First-principles data

With transition-state theory on HSE06-D3(BJ)//r²SCAN+rVV10, we obtain for the reaction O-Hf(NEtMe)3* + H2 → O-HfH(NEtMe)2* + HNEtMe (co-reactant's ligand exchange; following O-H* + Hf(NEtMe)4 → O-Hf(NEtMe)3* + HNEtMe; the grafted Hf is bonded to one O and one OH of the surface) on α-cristobalite SiO2(101) with 4.9 single silanols per nm² (1.63 nm² cell) (remark: r2SCAN+rVV10 missed its lab check on barriers; a lower path may exist; the products lie above the transition state) a log10 of the rate of crossing the barrier in s⁻¹ (from the gas at 1 Torr, per free site, 100 °C) of -10.3, a log10 of the rate of crossing the barrier in s⁻¹ (from the gas at 1 Torr, per free site, 200 °C) of -7.3, a log10 of the rate of crossing the barrier in s⁻¹ (from the gas at 1 Torr, per free site, 300 °C) of -5.5 and a log10 of the rate of crossing the barrier in s⁻¹ (from the gas at 1 Torr, per free site, 400 °C) of -4.1. Calculations on the reaction GeH3SiH3(g) → GeH2SiH3* + H* (dissociative adsorption) at the two atoms of one dimer (bare Si and bare Si) on bare (001) face of silicon in its (2×1) phase (simulation box cross-sectional area: 2.36 nm2) with transition-state theory on r²SCAN+rVV10 (remark: this method missed its lab check on barriers) yield a log10 of the rate of crossing the barrier in s⁻¹ (from the gas at 1 Torr, per free site, 400 °C) of 4.4, a log10 of the rate of crossing the barrier in s⁻¹ (from the gas at 1 Torr, per free site, 600 °C) of 3.7, a log10 of the rate of crossing the barrier in s⁻¹ (from the gas at 1 Torr, per free site, 800 °C) of 3.4, a log10 of the rate of crossing the barrier in s⁻¹ (from the gas at 1 Torr, per free site, 1000 °C) of 3.2, a log10 of the rate constant of crossing the barrier in s⁻¹ (from the adsorbed state, 400 °C) of 10.5 and a log10 of the rate constant of crossing the barrier in s⁻¹ (from the adsorbed state, 600 °C) of 11.0.